Calculated properties

We ran ωB97M-V//ωB97X-D3(BJ) on gas-phase ligand exchange between Co(CH2CHCH2)(CO)3 and AlH(CH3)2 to form CoH(CO)3 and Al(CH2CHCH2)(CH3)2 (remark: not checked against measurements) and found that its reaction enthalpy ΔHr (298 K) is 48.0 kJ mol⁻¹, its reaction free energy ΔG at 100 °C and 1 bar is 39.9 kJ mol⁻¹, its reaction free energy ΔG at 200 °C and 1 bar is 37.1 kJ mol⁻¹, its reaction free energy ΔG at 300 °C and 1 bar is 34.2 kJ mol⁻¹ and its reaction free energy ΔG at 400 °C and 1 bar is 31.1 kJ mol⁻¹. We ran PBE0-D3(BJ)//ωB97X-D3(BJ) on the gas-phase conversion of TaH(CH3O)4 to TaH2(CH3O)3 via protonolysis by H2 with release of CH3OH (remark: the same calculation in ωB97M-V missed its lab check on transition metals' reaction enthalpies) and found that its reaction enthalpy ΔHr (298 K) is 135.2 kJ mol⁻¹. When the gas-phase conversion of SiHF(CH3)2 to SiHF2CH3 via protonolysis by HF with release of CH4 is calculated with ωB97M-V//ωB97X-D3(BJ), the reaction enthalpy ΔHr (298 K) is -151.3 kJ mol⁻¹, the reaction free energy ΔG at 100 °C and 1 bar is -149.6 kJ mol⁻¹, the reaction free energy ΔG at 200 °C and 1 bar is -148.7 kJ mol⁻¹, the reaction free energy ΔG at 300 °C and 1 bar is -147.7 kJ mol⁻¹ and the reaction free energy ΔG at 400 °C and 1 bar is -146.4 kJ mol⁻¹. When the gas-phase ligand exchange Zr(C2H5)F3 + Zn(C2H5)2 → Zr(C2H5)2F2 + Zn(C2H5)F is calculated with ωB97M-V//ωB97X-D3(BJ) (remark: not checked against measurements), the reaction enthalpy ΔHr (298 K) is 114.1 kJ mol⁻¹, the reaction free energy ΔG at 100 °C and 1 bar is 114.1 kJ mol⁻¹, the reaction free energy ΔG at 200 °C and 1 bar is 114.2 kJ mol⁻¹, the reaction free energy ΔG at 300 °C and 1 bar is 114.2 kJ mol⁻¹ and the reaction free energy ΔG at 400 °C and 1 bar is 114.2 kJ mol⁻¹. When the gas-phase conversion of W(NH2)2F4 to W(NH2)3F3 via protonolysis by NH3 with release of HF is calculated with r2SCAN-D4//ωB97X-D3(BJ) (remark: the same calculation in ωB97M-V missed its lab check on transition metals' reaction enthalpies), the reaction enthalpy ΔHr (298 K) is 54.5 kJ mol⁻¹. When the oxidative addition reaction RhH(CO)3 + GeH4 → RhH2(GeH3)(CO)3 in the gas phase is calculated with ωB97M-V//ωB97X-D3(BJ) (remark: this method missed its lab check on transition metals' reaction enthalpies), the reaction enthalpy ΔHr (298 K) is -62.8 kJ mol⁻¹, the reaction free energy ΔG at 100 °C and 1 bar is -7.7 kJ mol⁻¹, the reaction free energy ΔG at 200 °C and 1 bar is 7.6 kJ mol⁻¹, the reaction free energy ΔG at 300 °C and 1 bar is 22.9 kJ mol⁻¹ and the reaction free energy ΔG at 400 °C and 1 bar is 38.1 kJ mol⁻¹. When the gas-phase abstraction Rh(C2H4)2(acac) + F → Rh(CH3C(O)CHC(CH2)O)(C2H4)2 + HF (acac: acetylacetonate) is calculated with ωB97M-V//ωB97X-D3(BJ) (remark: this method missed its lab check on transition metals' reaction enthalpies), the reaction enthalpy ΔHr (298 K) is -164.8 kJ mol⁻¹, the reaction free energy ΔG at 100 °C and 1 bar is -171.5 kJ mol⁻¹, the reaction free energy ΔG at 200 °C and 1 bar is -173.8 kJ mol⁻¹, the reaction free energy ΔG at 300 °C and 1 bar is -176.2 kJ mol⁻¹ and the reaction free energy ΔG at 400 °C and 1 bar is -178.7 kJ mol⁻¹. We ran ωB97M-V//ωB97X-D3(BJ) on gas-phase abstraction from SiH2I2 by SiCl3 to form SiH2I and SiCl3I and found that its reaction enthalpy ΔHr (298 K) is -2.6 kJ mol⁻¹, its reaction free energy ΔG at 100 °C and 1 bar is -2.6 kJ mol⁻¹, its reaction free energy ΔG at 200 °C and 1 bar is -2.7 kJ mol⁻¹, its reaction free energy ΔG at 300 °C and 1 bar is -2.8 kJ mol⁻¹ and its reaction free energy ΔG at 400 °C and 1 bar is -3.0 kJ mol⁻¹. When the gas-phase oxidative addition Ir(hfac)(CO)2 + N2H4 → Ir(hfac)(NH2)2(CO)2 (hfac: hexafluoroacetylacetonate) is calculated with PW6B95-D3(BJ)//ωB97X-D3(BJ) (remark: the same calculation in ωB97M-V missed its lab check on transition metals' reaction enthalpies), the reaction enthalpy ΔHr (298 K) is -23.0 kJ mol⁻¹. When the gas-phase conversion of SiH3N(CH3)2 to SiH3OCH2CH3 via protonolysis by CH3CH2OH with release of HN(CH3)2 is calculated with PW6B95-D3(BJ)//ωB97X-D3(BJ), the reaction enthalpy ΔHr (298 K) is -42.0 kJ mol⁻¹. We ran ωB97M-V//ωB97X-D3(BJ) on the oxidative addition reaction Pt(CH3)2 + GeH4 → PtH(GeH3)(CH3)2 in the gas phase (remark: this method missed its lab check on transition metals' reaction enthalpies; a species has a lower, rearranged form; the bond is only partly broken in the product) and found that its reaction enthalpy ΔHr (298 K) is -76.3 kJ mol⁻¹, its reaction free energy ΔG at 100 °C and 1 bar is -27.7 kJ mol⁻¹, its reaction free energy ΔG at 200 °C and 1 bar is -14.2 kJ mol⁻¹, its reaction free energy ΔG at 300 °C and 1 bar is -0.7 kJ mol⁻¹ and its reaction free energy ΔG at 400 °C and 1 bar is 12.6 kJ mol⁻¹. We ran r2SCAN-D4//ωB97X-D3(BJ) on the gas-phase protolysis Co(EtCp)2 + HCl → Co(EtCp)Cl + EtCpH (EtCpH: 1-ethylcyclopentadiene) (remark: the same calculation in ωB97M-V missed its lab check on transition metals' reaction enthalpies) and found that its reaction enthalpy ΔHr (298 K) is 45.3 kJ mol⁻¹. We ran CCSD(T)//ωB97X-D3(BJ) on gas-phase ligand exchange between SnCl2 and SiF4 to form SnClF and SiClF3 (remark: not checked against measurements) and found that its reaction enthalpy ΔHr (298 K) is 82.4 kJ mol⁻¹. When the gas-phase protolysis WBr5 + (CH3)2NNH2 → W(CH3N(CH3)NH)Br4 + HBr is calculated with PW6B95-D3(BJ)//ωB97X-D3(BJ) (remark: the same calculation in ωB97M-V missed its lab check on transition metals' reaction enthalpies; strong spin-orbit coupling is left out), the reaction enthalpy ΔHr (298 K) is -56.0 kJ mol⁻¹. We ran r2SCAN-D4//ωB97X-D3(BJ) on the gas-phase ligand exchange WHBr4 + SiH4 → WH2Br3 + SiH3Br (remark: not checked against measurements; strong spin-orbit coupling is left out) and found that its reaction enthalpy ΔHr (298 K) is 7.5 kJ mol⁻¹. When the gas-phase reaction of Rh(hfac)(CO) with CH4 to give RhH(hfac)(CH3)(CO) (hfac: hexafluoroacetylacetonate) is calculated with r2SCAN-D4//ωB97X-D3(BJ) (remark: the same calculation in ωB97M-V missed its lab check on transition metals' reaction enthalpies; a species has a lower, rearranged form), the reaction enthalpy ΔHr (298 K) is -64.2 kJ mol⁻¹. We ran CCSD(T)//ωB97X-D3(BJ) on the gas-phase ligand exchange TiF4 + SnCl4 → TiClF3 + SnCl3F (remark: not checked against measurements) and found that its reaction enthalpy ΔHr (298 K) is 54.8 kJ mol⁻¹. We ran CCSD(T)//ωB97X-D3(BJ) on the gas-phase conversion of RhF6 to Rh(HCOO)F5 via protonolysis by HCOOH with release of HF (remark: the same calculation in ωB97M-V missed its lab check on transition metals' reaction enthalpies; a species has a lower, rearranged form) and found that its reaction enthalpy ΔHr (298 K) is -64.5 kJ mol⁻¹. We ran r2SCAN-D4//ωB97X-D3(BJ) on the gas-phase conversion of TiI4 to TiBrI3 via protonolysis by HBr with release of HI (remark: the same calculation in ωB97M-V missed its lab check on transition metals' reaction enthalpies) and found that its reaction enthalpy ΔHr (298 K) is -11.1 kJ mol⁻¹. When the gas-phase abstraction Cu(P(CH3)3)(acac) + Cl → Cu(P(CH2)(CH3)2)(acac) + HCl (acac: acetylacetonate) is calculated with ωB97M-V//ωB97X-D3(BJ) (remark: this method missed its lab check on transition metals' reaction enthalpies), the reaction enthalpy ΔHr (298 K) is -13.5 kJ mol⁻¹, the reaction free energy ΔG at 100 °C and 1 bar is -20.4 kJ mol⁻¹, the reaction free energy ΔG at 200 °C and 1 bar is -22.2 kJ mol⁻¹, the reaction free energy ΔG at 300 °C and 1 bar is -24.0 kJ mol⁻¹ and the reaction free energy ΔG at 400 °C and 1 bar is -25.9 kJ mol⁻¹. We ran CCSD(T)//ωB97X-D3(BJ) on the gas-phase conversion of AlH(CH3)(OH) to AlH(OH)2 via protonolysis by H2O with release of CH4 and found that its reaction enthalpy ΔHr (298 K) is -141.7 kJ mol⁻¹. We ran PW6B95-D3(BJ)//ωB97X-D3(BJ) on the gas-phase reaction MoCp2 + Si(OOH)(OSiH3)3 → MoH(OOSi(OSiH3)3)Cp2 (second reactant: a molecular model of a hydroperoxide; surface modeled: silica) (remark: not checked against measurements) and found that its reaction enthalpy ΔHr (298 K) is -160.9 kJ mol⁻¹. We ran PW6B95-D3(BJ)//ωB97X-D3(BJ) on the gas-phase protolysis Ta(NH2)2I3 + NH3 → Ta(NH2)3I2 + HI (remark: the same calculation in ωB97M-V missed its lab check on transition metals' reaction enthalpies) and found that its reaction enthalpy ΔHr (298 K) is 46.3 kJ mol⁻¹. When the gas-phase protolysis SiH2INH2 + NH3 → SiH2(NH2)2 + HI is calculated with ωB97M-V//ωB97X-D3(BJ), the reaction enthalpy ΔHr (298 K) is 23.5 kJ mol⁻¹, the reaction free energy ΔG at 100 °C and 1 bar is 25.0 kJ mol⁻¹, the reaction free energy ΔG at 200 °C and 1 bar is 25.2 kJ mol⁻¹, the reaction free energy ΔG at 300 °C and 1 bar is 25.2 kJ mol⁻¹ and the reaction free energy ΔG at 400 °C and 1 bar is 25.1 kJ mol⁻¹. We ran ωB97M-V//ωB97X-D3(BJ) on the gas-phase protolysis Ru(MeCp)2 + HCOOH → Ru(HCOO)(MeCp) + MeCpH (MeCpH: 1-methylcyclopentadiene) (remark: this method missed its lab check on transition metals' reaction enthalpies) and found that its reaction enthalpy ΔHr (298 K) is 193.3 kJ mol⁻¹, its reaction free energy ΔG at 100 °C and 1 bar is 176.5 kJ mol⁻¹, its reaction free energy ΔG at 200 °C and 1 bar is 172.3 kJ mol⁻¹, its reaction free energy ΔG at 300 °C and 1 bar is 168.3 kJ mol⁻¹ and its reaction free energy ΔG at 400 °C and 1 bar is 164.3 kJ mol⁻¹. We ran PBE0-D3(BJ)//ωB97X-D3(BJ) on the gas-phase ligand exchange SiH(N(CH3)2)3 + AlCl3 → SiCl(N(CH3)2)3 + AlHCl2 (remark: not checked against measurements) and found that its reaction enthalpy ΔHr (298 K) is 25.2 kJ mol⁻¹. When gas-phase ligand exchange between IrCl(CO)3 and Al(C2H5)3 to form Ir(C2H5)(CO)3 and Al(C2H5)2Cl is calculated with r2SCAN-D4//ωB97X-D3(BJ) (remark: not checked against measurements), the reaction enthalpy ΔHr (298 K) is -66.1 kJ mol⁻¹. We ran optB88-vdW//PBE0-D3(BJ) on the gas-phase reaction CH2CHNCCH2 → CH2CNH + C2H2 (remark: not checked against measurements) and found that its heat of reaction, ΔH, at 298 K is 153.3 kJ mol⁻¹. When gas-phase ligand exchange between Mo(CH3)Cl4 and Al(CH3)3 to form Mo(CH3)2Cl3 and Al(CH3)2Cl is calculated with PBE0-D3(BJ)//ωB97X-D3(BJ) (remark: not checked against measurements), the reaction enthalpy ΔHr (298 K) is -85.0 kJ mol⁻¹. We ran CCSD(T)//ωB97X-D3(BJ) on the gas-phase conversion of Sn(OH)Cl to Sn(OH)2 via protonolysis by H2O with release of HCl and found that its reaction enthalpy ΔHr (298 K) is 61.4 kJ mol⁻¹. When the formation of RhO(CH2CHCH2)(CO)2 and N2 from Rh(CH2CHCH2)(CO)2 and N2O by gas-phase O-atom transfer is calculated with PBE0-D3(BJ)//ωB97X-D3(BJ) (remark: the same calculation in ωB97M-V missed its lab check on transition metals' reaction enthalpies; a species has a lower, rearranged form), the reaction enthalpy ΔHr (298 K) is 69.5 kJ mol⁻¹. We ran CCSD(T)//ωB97X-D3(BJ) on gas-phase ligand exchange between SiF4 and GeH4 to form SiHF3 and GeH3F (remark: not checked against measurements) and found that its reaction enthalpy ΔHr (298 K) is 96.7 kJ mol⁻¹.